The removal of one surface atom as CCl4(g) on initially bare 4H-SiC(11-20), after adsorbing 11.2 HCl per nm² (1.07 nm² cell) was studied in RPBE//r2SCAN+rVV10 (remark: not checked against measurements; a rebuilt layer, which a real surface needn't reach; an upper bound), where its minimum removal energy over the sites sampled, any ligands coming from the surface equals 7.13 eV.
The removal of one surface atom as WS3(g) on initially unpassivated tungsten (110) surface with sulfur adsorbed to an areal density of 14.2 atoms/nm² (surface area of 0.85 nm² per cell) was studied in r2SCAN+rVV10 (remark: not checked against measurements; a rebuilt layer, which a real surface needn't reach; an upper bound), where its minimum removal energy over the sites sampled, any ligands coming from the surface equals 2.46 eV.
Within r2SCAN+rVV10, the removal of one surface atom as SiBr4(g) on Si₀.₅Ge₀.₅(100) p(2×2) buckled-dimer surface with 13.1 Br atoms nm⁻² adsorbed on the initially clean surface (surface area of 1.23 nm² per cell) (remark: not checked against measurements; a rebuilt layer, which a real surface needn't reach; an upper bound; one random arrangement of the alloy) is found to have a minimum removal energy over the sites sampled, any ligands coming from the surface of 0.53 eV.
Within RPBE//r2SCAN+rVV10, the removal of one surface atom as SiI4(g) on I/Si(100), coverage 6.8 I nm⁻², adsorbed on the clean p(2×2) buckled-dimer reconstruction (surface area of 1.18 nm² per cell) (remark: not checked against measurements; an upper bound) is found to have a minimum removal energy over the sites sampled, any ligands coming from the surface of 3.13 eV.
The removal of one surface atom as TaCl3(g) on initially unpassivated tantalum (110) surface with chlorine adsorbed to an areal density of 3.3 atoms/nm² (surface area of 0.92 nm² per cell) was studied in r2SCAN+rVV10 (remark: not checked against measurements; an upper bound), where its minimum removal energy over the sites sampled, any ligands coming from the surface equals 9.98 eV.
The removal of one surface atom as Nb(g) on initially clean NbN(100) after O-for-N substitution at 10.3 nm⁻² (surface area of 0.78 nm² per cell) was studied in r2SCAN+rVV10 (remark: not checked against measurements; a rebuilt layer, which a real surface needn't reach; an upper bound), where its minimum removal energy over the sites sampled, any ligands coming from the surface equals 7.96 eV.
Within rev-vdW-DF2//r2SCAN+rVV10, the removal of one surface atom as Mo(g) on initially bare Mo(211), after adsorbing 8.3 N per nm² (0.97 nm² cell) (remark: not checked against measurements; a rebuilt layer, which a real surface needn't reach; an upper bound; r2SCAN+rVV10's magnetism here may be an artefact) is found to have a minimum removal energy over the sites sampled, any ligands coming from the surface of 7.30 eV.
The removal of one surface atom as Co(g) on initially bare Si-Co-Si-trilayer-terminated CoSi₂(111) after adsorption of 24.6 O per nm² (surface area of 1.10 nm² per cell) was studied in RPBE//r2SCAN+rVV10 (remark: not checked against measurements; a rebuilt layer, which a real surface needn't reach; an upper bound; the slab may be too thin), where its minimum removal energy over the sites sampled, any ligands coming from the surface equals 4.61 eV.
The removal of one surface atom as ZrCl(g) on initially bare ZrN(100), after adsorbing 7.2 Cl per nm² (0.84 nm² cell) was studied in RPBE//r2SCAN+rVV10 (remark: not checked against measurements; an upper bound), where its minimum removal energy over the sites sampled, any ligands coming from the surface equals 6.38 eV.
The removal of one surface atom as H2O(g) on hexagonal La₂O₃(0001) with 3.3 HCl nm⁻² adsorbed on the initially clean surface (surface area of 1.20 nm² per cell) was studied in RPBE//r2SCAN+rVV10 (remark: not checked against measurements; a rebuilt layer, which a real surface needn't reach; an upper bound), where its minimum removal energy over the sites sampled, any ligands coming from the surface equals 0.70 eV.
Within RPBE//r2SCAN+rVV10, the removal of one surface atom as InF3(g) on initially bare bixbyite In2O3(111), after replacing 3.4 O per nm² by 2 F each (1.78 nm² cell) (remark: not checked against measurements; an upper bound) is found to have a minimum removal energy over the sites sampled, any ligands coming from the surface of 3.10 eV.
Within HSE06//r2SCAN+rVV10, the removal of one surface atom as SrBr2(g) on SrO-terminated (001) surface of tetragonal SrTiO₃, bare before adsorbing 7.4 HBr per nm² (surface area of 1.21 nm² per cell) (remark: not checked against measurements; a rebuilt layer, which a real surface needn't reach; an upper bound) is found to have a minimum removal energy over the sites sampled, any ligands coming from the surface of 2.88 eV.
Within HSE06//r2SCAN+rVV10, the removal of one surface atom as HfF4(g) on aminated (001) surface of monoclinic HfO₂, bearing bridging NH₂ and OH at 3.8 and 3.8 nm⁻², respectively, after adsorbing 7.6 HF per nm² (surface area of 1.05 nm² per cell) (remark: not checked against measurements; a rebuilt layer, which a real surface needn't reach; an upper bound; the starting surface has a lower form) is found to have a minimum removal energy over the sites sampled, any ligands coming from the surface of 4.62 eV.
The removal of one surface atom as CCl4(g) on initially unpassivated, dimerized diamond (100) in the symmetric (2×1) structure, after adsorbing 4.0 chlorine atoms per nm² (surface area of 1.01 nm² per cell) was studied in rev-vdW-DF2//r2SCAN+rVV10 (remark: not checked against measurements; an upper bound; its electronic state is in doubt; r2SCAN+rVV10's magnetism here may be an artefact), where its minimum removal energy over the sites sampled, any ligands coming from the surface equals 10.29 eV.
Within HSE06//r2SCAN+rVV10, the removal of one surface atom as YBr3(g) on initially bare bixbyite Y₂O₃(111) surface after replacement of 6.2 O/nm² with Br (2 Br per O replaced) (surface area of 1.94 nm² per cell) (remark: not checked against measurements; a rebuilt layer, which a real surface needn't reach; an upper bound) is found to have a minimum removal energy over the sites sampled, any ligands coming from the surface of 1.75 eV.
Within rev-vdW-DF2//r2SCAN+rVV10, the removal of one surface atom as AlF3(g) on AlN(0001) slab with F at three per four uppermost Al atoms, after 3.0 N per nm² were each swapped for 3 F (surface area of 1.00 nm² per cell) (remark: not checked against measurements; a rebuilt layer, which a real surface needn't reach; an upper bound; the polar slab has an unscreened field) is found to have a minimum removal energy over the sites sampled, any ligands coming from the surface of 2.36 eV.
Within r2SCAN+rVV10, the removal of one surface atom as NH3(g) on β-Si₃N₄(0001) terminated with 6.0 OH and 6.0 NH per nm², at an adsorbed HCl coverage of 5.3 per nm² (surface area of 1.50 nm² per cell) (remark: not checked against measurements; a rebuilt layer, which a real surface needn't reach; an upper bound; the starting surface has a lower form) is found to have a minimum removal energy over the sites sampled, any ligands coming from the surface of 2.00 eV.
Within rev-vdW-DF2//r2SCAN+rVV10, the removal of one surface atom as Nb(g) on initially bare Nb(110), after adsorbing 19.6 O per nm² (0.92 nm² cell) (remark: not checked against measurements; a rebuilt layer, which a real surface needn't reach; an upper bound) is found to have a minimum removal energy over the sites sampled, any ligands coming from the surface of 8.56 eV.
The removal of one surface atom as NH3(g) on amorphous Si2N2O with 1.7 NH2, 3.4 OH and 3.4 NH per nm², after adsorbing 6.8 HF per nm² (1.18 nm² cell) was studied in HSE06//r2SCAN+rVV10 (remark: not checked against measurements; a rebuilt layer, which a real surface needn't reach; an upper bound; one patch of a glass that a learned potential made; the starting surface has a lower form), where its minimum removal energy over the sites sampled, any ligands coming from the surface equals 0.44 eV.
The removal of one surface atom as GaBr3(g) on initially unpassivated GaAs(110) with bromine adsorbed to an areal density of 5.9 atoms/nm² (surface area of 1.35 nm² per cell) was studied in HSE06//r2SCAN+rVV10 (remark: not checked against measurements; a rebuilt layer, which a real surface needn't reach; an upper bound), where its minimum removal energy over the sites sampled, any ligands coming from the surface equals 3.18 eV.
Within RPBE//r2SCAN+rVV10, the removal of one surface atom as SnF4(g) on initially clean rutile SnO₂(110) with 7.0 adsorbed HF molecules per nm² (surface area of 1.29 nm² per cell) (remark: not checked against measurements; an upper bound; sensitive to the slab's thickness) is found to have a minimum removal energy over the sites sampled, any ligands coming from the surface of 2.38 eV.
The removal of one surface atom as GeH2(g) on H-passivated Ge(110) slab, one H per top Ge atom, with 4.4 H per square nanometre adsorbed on it (surface area of 1.36 nm² per cell) was studied in RPBE//r2SCAN+rVV10 (remark: not checked against measurements; a rebuilt layer, which a real surface needn't reach; an upper bound), where its minimum removal energy over the sites sampled, any ligands coming from the surface equals 1.58 eV.
The removal of one surface atom as InCl3(g) on initially unpassivated In₀.₅Ga₀.₅As(110) with chlorine adsorbed to an areal density of 2.7 atoms/nm² (surface area of 1.46 nm² per cell) was studied in rev-vdW-DF2//r2SCAN+rVV10 (remark: not checked against measurements; a rebuilt layer, which a real surface needn't reach; an upper bound; the alloy is an ordered stand-in), where its minimum removal energy over the sites sampled, any ligands coming from the surface equals 2.70 eV.
The removal of one surface atom as TiF4(g) on initially adsorbate-free anatase TiO₂(001) with 5.5 × 10¹⁴ O atoms/cm² replaced, 2 F for each O (surface area of 1.28 nm² per cell) was studied in r2SCAN+rVV10 (remark: not checked against measurements; an upper bound; the starting surface has a lower form), where its minimum removal energy over the sites sampled, any ligands coming from the surface equals 3.89 eV.
The removal of one surface atom as AlBr3(g) on hydroxylated α-Al2O3(0001), with 15.3 bridging OH per nm², after replacing 10.2 OH per nm² by Br (1.37 nm² cell) was studied in r2SCAN+rVV10 (remark: not checked against measurements; a rebuilt layer, which a real surface needn't reach; an upper bound), where its minimum removal energy over the sites sampled, any ligands coming from the surface equals 1.23 eV.
Within r2SCAN+rVV10, the removal of one surface atom as GaF3(g) on GaN(0001) slab with F at three per four uppermost Ga atoms, after 1.0 N per nm² were each swapped for 3 F (surface area of 1.05 nm² per cell) (remark: not checked against measurements; a rebuilt layer, which a real surface needn't reach; an upper bound; the polar slab has an unscreened field) is found to have a minimum removal energy over the sites sampled, any ligands coming from the surface of 5.25 eV.
The removal of one surface atom as TaF(g) on cubic TaN(100) + 10.4 F/nm² (adsorbed on the bare surface) (surface area of 0.77 nm² per cell) was studied in rev-vdW-DF2//r2SCAN+rVV10 (remark: not checked against measurements; an upper bound; r2SCAN+rVV10's magnetism here may be an artefact; the starting surface has a lower form), where its minimum removal energy over the sites sampled, any ligands coming from the surface equals 7.75 eV.
The removal of one surface atom as In(g) on initially bare InP(110), after adsorbing 2.0 O per nm² (1.47 nm² cell) was studied in RPBE//r2SCAN+rVV10 (remark: not checked against measurements; a rebuilt layer, which a real surface needn't reach; an upper bound), where its minimum removal energy over the sites sampled, any ligands coming from the surface equals 4.33 eV.
Within HSE06//r2SCAN+rVV10, the removal of one surface atom as SiF4(g) on α-quartz SiO2(0001) with 9.7 F per nm², after replacing 2.1 O per nm² by 2 F each (1.44 nm² cell) (remark: not checked against measurements; an upper bound) is found to have a minimum removal energy over the sites sampled, any ligands coming from the surface of 1.18 eV.
The removal of one surface atom as AlI(g) on initially bare Al(111), after adsorbing 7.3 I per nm² (0.83 nm² cell) was studied in RPBE//r2SCAN+rVV10 (remark: not checked against measurements; a rebuilt layer, which a real surface needn't reach; an upper bound), where its minimum removal energy over the sites sampled, any ligands coming from the surface equals 2.15 eV.
The removal of one surface atom as WO2Br2(g) on initially unmodified, bare monoclinic WO₃(001) in which 3.7 O per square nanometre have each given way to 2 Br (surface area of 1.08 nm² per cell) was studied in HSE06//r2SCAN+rVV10 (remark: not checked against measurements; an upper bound), where its minimum removal energy over the sites sampled, any ligands coming from the surface equals 2.43 eV.